Simulation summary

the rubidium magnesium chloride Rb$_{2}$MgCl$_{4}$ (I4/mmm) was studied in HSE, where its calculated band gap equals 6.4 eV.
An interstitial hydrogen atom in osmium iridium zinc silicide Os$_{3}$Ir$_{2}$ZnSi$_{4}$ (R$\bar{3}$m) was studied in r²SCAN, where its Δμ$_{tot}$ of the cell upon incorporation of a single H atom equals 0.00 μB.
Within HSE, the lithium zinc vanadium sulfide Li$_{3}$Zn$_{4}$VS$_{8}$ (P$\bar{4}$) is found to have a calculated minimum direct energy gap of 1.60 eV.
Within r²SCAN, the cesium yttrium indium selenide CsY$_{2}$InSe$_{4}$ (Pm) is found to have a formation enthalpy of -1.8 eV atom⁻¹.
Within r²SCAN, GaBF$_{4}$ (P2$_{1}$3) is found to have a total magnetic moment per atom of 0.0 Bohr magnetons per atom.
Within r²SCAN, the cesium copper oxide CsCu$_{6}$O$_{8}$ (Immm) is found to have a formation enthalpy of -0.7 eV atom⁻¹.
Within the study of a defect (r2SCAN, against HSE06's band edges), an oxygen vacancy in hafnium tin oxide Hf$_{3}$SnO$_{8}$ (Cmmm) is found to have a defect formation energy for a midgap Fermi level, minimized over the allowed atomic chemical potentials of 1.66 eV.
Within r²SCAN, the (010) surface of Sc2AlTe (Cmcm) is found to have a γ$_{surf}$ of 0.2 J m-2.
ordered CsTaTe1.5S1.5 (No. 5) was studied in r2SCAN+rVV10, where its average volume per atom equals 32 A^3/atom.
the thorium copper arsenide ThCu$_{2}$As$_{2}$ (Pnma) (slab: large) was studied in RPBE (remark: +0.47 eV on another face), where its RPBE adsorption energy of H relative to that of CO equals 0.74 eV.
Within HSE, ordered Mg$_{0.5}$Zn$_{0.5}$As (P2$_{1}$/c) is found to have a calculated band gap of 1.3 eV.
Mg3Ga3N5 (R-3m) was studied in HSE, where its calculated minimum direct energy gap equals 1.33 eV, its calculated band gap with SOC equals 1.32 eV, its density ρ equals 4.49 g cm⁻³ and its decomposition energy ΔE$_{d}$ (compound minus competing phases) equals 86 meV/atom.
Within r²SCAN, the Rh-Pd-Al compound RhPdAl$_{2}$ (Pmma) is found to have a total magnetic moment per atom of 0.0 Bohr magnetons per atom.
Within r2SCAN+rVV10, the hafnium nickel germanide HfNiGe (Pnma) is found to have a formation enthalpy of -0.8 eV atom⁻¹.
Within r²SCAN, the (001) surface plane of Zr-W-Zn compound ZrW$_{3}$Zn (P4/nmm) is found to have a γ$_{surf}$ of 1.1 J m-2.
Ti$_{3}$Sn$_{12}$TeO$_{32}$ (Fmmm) (element: Te) was studied in a learned potential, harmonic, on a structure that the potential relaxed and DFT didn't, where its frequency of the softest zone-centre optic mode with a machine-learning interatomic potential (negative when imaginary) equals 49 cm-1, its maximum phonon frequency at Γ from a machine-learned interatomic potential (no NAC) equals 794 cm-1, its minimum phonon frequency over cell-doubling q-points with a machine-learned interatomic potential (negative values denote imaginary frequencies) equals 36 cm-1, its frequency of the most unstable phonon mode with a machine-learned interatomic potential (negative, or 0 if all modes are stable) equals 0 cm-1, its highest phonon frequency from a machine-learned interatomic potential equals 802 cm-1 and its first moment of the normalised phonon DOS from a machine-learned potential equals 384 cm-1.
Within r²SCAN, the manganese iridium silicide MnIrSi$_{2}$ (Fm$\bar{3}$m) is found to have a formation enthalpy of -0.4 eV atom⁻¹.
Li$_{4}$Mn$_{2}$TiSnO$_{8}$ (P4$_{1}$22) was studied in r2SCAN+U, where its shear modulus μ equals 54 GPa and its E-modulus equals 139 GPa.
Experiment gives CoPd (Fm-3m) a saturation moment per atom of 1.16 μB (extrapolated to 0 K and infinite field, magnetic induction). Experiment gives CoPd (phase not stated) an ordered moment of 2 μB (for Co, neutron diffraction). the Co-Pd compound CoPd (R$\bar{3}$m) was studied in r²SCAN, where its maximum magnetic moment on an individual atom equals 2.09 μB, its spontaneous magnetization equals 1.00 T, its spin polarization ratio at the Fermi energy (absolute value) equals 68 % and its E(lowest non-FM order) − E(FM) equals 15 meV per magnetic atom.
Hf7Al3B20 (P6/mmm) was studied in r²SCAN, where its shear modulus μ equals 165 GPa and its E-modulus equals 400 GPa.
the indium niobium selenide In$_{31}$NbSe$_{32}$ (R3m) was studied in r2SCAN+rVV10 (remark: the magnetic order is undecided), where its total magnetic moment per atom equals 0.0 Bohr magnetons per atom.
MoMnP (P-62m) was studied in r²SCAN, where its shear modulus μ equals 107 GPa and its E-modulus equals 272 GPa.
the nickel iron oxide Ni$_{13}$FeO$_{14}$ (C2/m) was studied in r2SCAN+U, where its calculated band gap equals 2.2 eV.
GdMg$_{7}$Hg$_{24}$PTe$_{31}$ (R3m) was studied in r2SCAN+rVV10 (remark: the magnetic order is undecided), where its total magnetic moment per atom equals 0.1 Bohr magnetons per atom.
An interstitial hydrogen atom in wolframite-type MgWO$_{4}$ (P2/c) was studied in r2SCAN, against HSE06's band edges, where its donor level below the CBM equals 1.04 eV, its min(E$_{T}$ − E$_{V}$, E$_{C}$ − E$_{T}$) for the deepest defect level equals 1.04 eV and its formation energy of interstitial H⁺ with the Fermi level at the valence band maximum (H$_{2}$ gas reference) equals -2.59 eV.
the lead yttrium fluoride Pb$_{3}$Y$_{4}$F$_{18}$ (P$\bar{4}$2$_{1}$c) was studied in r²SCAN, where its average volume per atom equals 14 A^3/atom.
Within r2SCAN+D4, VMoO$_{5}$(OH) (P$\bar{1}$) is found to have a total magnetic moment per atom of 0.0 Bohr magnetons per atom.
Within r2SCAN+rVV10, the actinium nickel iodide Ac$_{6}$NiI$_{10}$ (P$\bar{1}$) is found to have a total magnetic moment per atom of 0.0 Bohr magnetons per atom.
Within r²SCAN, LiGeSe$_{2}$ (C2/m) is found to have a total magnetic moment per atom of 0.0 Bohr magnetons per atom.
the barium cadmium nitride Ba$_{2}$CdN$_{2}$ (I4/mmm) was studied in r²SCAN, where its density ρ equals 5.73 g cm⁻³, its decomposition energy ΔE$_{d}$ (compound minus competing phases) equals 136 meV/atom and its cohesive energy equals 3.38 eV atom⁻¹.
In experiments on BaO (NaCl type, Fm-3m), the smallest direct gap is 3.98 eV (single crystal, 2 K, direct gap at X point). In experiments on BaO (rocksalt, Fm-3m), the band gap is 4.0 eV. Within HSE, the barium oxide BaO (P$\bar{6}$m2) is found to have a calculated minimum direct energy gap of 3.55 eV and a calculated band gap with SOC of 3.47 eV.
Ti14W4B4C17 (P-3m1) was studied in r²SCAN, where its incompressibility equals 286 GPa.